Within PET-MAD-S 1.6 (machine-learned potential), Sb incorporated on the Sn sublattice in Y<sub>5</sub>Ga<sub>2</sub>Sn in #69 (1-in-4 replacement) is found to have a ΔE<sub>sub</sub> of -0.68 eV.
ScInN<sub>2</sub> in #51 was studied in PBEsol (remark: without LO-TO splitting), where its highest-frequency Γ mode without LO–TO splitting equals 594 cm^-1.
Within PET-MAD-S 1.6 (machine-learned potential), TiNb<sub>2</sub>N<sub>3</sub> in #187 is found to have an elastic constant C<sub>44</sub> of 168.0 GPa and a VRH Poisson's ratio of 0.188.
Within HSE06, Mg incorporated on the Cu sublattice in CaLaCuSe<sub>2</sub>Te in #63 (1-in-6 replacement) is found to have a ΔE<sub>sub</sub> of 0.06 eV.
Within vdW-DF3-opt1, Sn<sub>8</sub>Si<sub>7</sub>C in #1 is found to have a DOS within ~0.4 eV of E<sub>F</sub> of 0.159 states/eV per atom.
the InGaP<sub>2</sub>(010) surface in #26 (13.9 Å thick film) was studied in r2SCAN, where its electron affinity equals 3.87 eV.
Within HSE06, a neutral missing Ni atom (6-fold site) in Ni<sub>2</sub>AgAl<sub>3</sub> in #156 (simulation box of 24 atoms) is found to have a DOS within ~0.4 eV of E<sub>F</sub> of 0.348 states/eV per atom.
Zr<sub>3</sub>HfTi<sub>2</sub>Pd<sub>6</sub> in #65 was studied in r2SCAN, where its average nearest-neighbor distance around Hf (CN = 8) equals 2.734 Å.
Within HSE06, a neutral missing Si atom in CaRuFeSi<sub>2</sub> in #119 (simulation box of 25 atoms) (remark: doubtful: the cells may be in different spin or electronic states, so their differences needn't come from the stated change) is found to have a DOS within ~0.4 eV of E<sub>F</sub> of 0.372 states/eV per atom.
Within HISS+SOC, the HgBiAs(11-20) surface in #156 (4.1 Å thick film) (remark: doubtful: this k-mesh is coarse for a metal) is found to have an electron affinity of 4.11 eV.
Within r2SCAN, the W<sub>3</sub>Mo(100) surface in #139 (6.7 Å thick film) is found to have a calculated band gap E<sub>g</sub> of 0.00 eV.
Within r2SCAN, the Zr<sub>2</sub>Ti<sub>3</sub>C<sub>5</sub>(010) surface in #71 (8.9 Å thick film) is found to have a DOS within ~0.2 eV of E<sub>F</sub> of 0.154 states/eV per atom.
Ca<sub>4</sub>CdAg<sub>3</sub> in #229 was studied in HSE06, where its formation energy from the elements equals -0.26 eV atom⁻¹.
Within r²SCAN+D3(BJ), an atomically thin sheet of NbTe<sub>2</sub> in #194 (1 ML) is found to have a mean NN distance of 2.801 Å, a vertical distance between the top and bottom atoms of 3.655 Å and an a-axis length of 3.677 Å.
Within r²SCAN-L, Ba incorporated on the La sublattice (next to 10 Ge and 2 Pt) in La<sub>2</sub>PtGe<sub>3</sub> in #25 (1-in-8 replacement) (remark: doubtful: it includes the strain energy of another functional's geometry) is found to have a ΔE<sub>sub</sub> of 0.91 eV.
Within PBEsol, CrNiN<sub>2</sub> in #122 (remark: doubtful) is found to have an a-axis length of 4.280 Å, a cell length c of 8.578 Å, a ρ<sub>calc</sub> of 5.862 g/cm3, a mean NN distance of 1.829 Å and a shortest interatomic distance of 1.802 Å.
Within PBEsol, the D019 Fe<sub>3</sub>Ge(10-10) surface in #194 (4.4 Å thick film) is found to have a work function φ of 4.77 eV.
Within HSE06, the BaCaZnBi<sub>2</sub>(100) surface in #36 (9.5 Å thick film) is found to have an E<sub>surf</sub> of 0.60 J m-2.
Within SevenNet-l3i5 (machine-learned potential), the VFePtPd(100) surface in #119 (3.8 Å thick film) is found to have an E<sub>surf</sub> of 1.54 J m-2.
Cs<sub>4</sub>Pb<sub>4</sub>I<sub>7</sub>Cl<sub>5</sub> in #6 was studied in TM (remark: doubtful: it includes the strain energy of another functional's geometry), where its mixing enthalpy with respect to Pnma CsPbI<sub>3</sub> and Pnma CsPbCl<sub>3</sub> equals 33.22 meV/atom.
Within HSE06, HfNb<sub>2</sub>Sn in #11 (remark: doubtful: it includes the strain energy of another functional's geometry) is found to have a formation energy from the elements of -0.25 eV atom⁻¹.
CdSiSbAs in #24 was studied in PET-OMat-S+D3(BJ) (machine-learned potential), where its volume equals 26.8 Å3/atom.
Within PBEsol, O substituting for F in PtAgF6 in P-31c (2.78% O) is found to have a DOS within ~0.4 eV of E<sub>F</sub> of 0.706 states/eV per atom.
Within HSE06, the (100) surface of MgLa2 in Cmcm (3.8 Å film) is found to have a calculated band gap E<sub>g</sub> of 0.00 eV.
Within r2SCAN, a neutral missing I atom (site 1 of 4) in TlAlI<sub>4</sub> in #14 (24-atom supercell, referenced to the pure elements) is found to have a ΔE<sub>f</sub> of 2.85 eV.
Within evGW0@r²SCAN, an atomically thin sheet of TeSe<sub>2</sub> in #12 (number of layers: 3) is found to have a calculated minimum vertical band gap of 1.861 eV.
YNiAl<sub>3</sub> in #62 was studied in r2SCAN, where its volume equals 17.4 Å3/atom.
A neutral missing selenium atom (site 2 of 4) in orthorhombic NbW₂ReSe₈ in Imm2 (vs. pure elements, 24 atoms/cell) was studied in LDA (remark: doubtful: it includes the strain energy of another functional's geometry), where its ΔE<sub>f</sub> equals 3.05 eV.
the IrB(100) surface in #63 (4.0 Å thick film) was studied in HSE06, where its work function φ equals 5.13 eV.
Gd incorporated on the La sublattice in LaCoC in #131 (1-in-8 replacement) was studied in r2SCAN (remark: doubtful: the cells may be in different spin or electronic states, so their differences needn't come from the stated change), where its ΔE<sub>sub</sub> equals -0.64 eV.
A neutral missing Ti atom (site 2 of 4) in WTi<sub>8</sub>CrC<sub>10</sub> in #12 (40-atom supercell, referenced to the pure elements) was studied in HSE06 (remark: doubtful: it includes the strain energy of another functional's geometry), where its ΔE<sub>f</sub> equals 10.11 eV.
La substituting for Zr (6-fold site) in Zr3AlC2 MAX phase in P63/mmc (1 in 24) was studied in r²SCAN+SOC (remark: doubtful: it includes the strain energy of another functional's geometry), where its ΔE<sub>sub</sub> equals 4.02 eV.